When the (11-20) surface plane of rhombohedral YCoO3 (yttrium orthocobaltite) (R-3c) (10.7 Å thick film) is calculated with PBEsol, the average nearest-neighbor distance ⟨d_NN⟩ is 1.938 Å, the extent of the slab's atomic coordinates along the surface normal is 9.931 Å and the shortest interatomic distance is 1.827 Å.

When the hexagonal ordered NiAs0.5Sb0.5(11-20) surface (P-6m2) (7.5 Å thick film) is calculated with PBEsol, the average nearest-neighbor distance ⟨d_NN⟩ is 2.389 Å, the extent of the slab's atomic coordinates along the surface normal is 6.006 Å and the shortest interatomic distance is 2.315 Å.

We ran PBEsol on the hexagonal trisodium bismuthide(0001) surface (P6_3/mmc) (4.8 Å thick film) and found that its average nearest-neighbor distance ⟨d_NN⟩ is 3.102 Å, its extent of the slab's atomic coordinates along the surface normal is 3.081 Å and its shortest interatomic distance is 3.081 Å.

We ran PBE on the trigonal Sn2CSi(11-20) surface (P3m1) (3.9 Å thick film) and found that its average nearest-neighbor distance ⟨d_NN⟩ is 2.195 Å, its extent of the slab's atomic coordinates along the surface normal is 3.118 Å and its shortest interatomic distance is 2.063 Å.